compound, case, functional, remark, free-surface segregation energy from an interstitial site in bulk Cu (negative if bound) (solute at its most stable site on either fracture surface) [eV]
N dopant at the fcc-Cu Σ17[001](410) STGB, 1 solute atom per 0.79 nm², DFT-r2SCAN, not checked against measurements, -1.51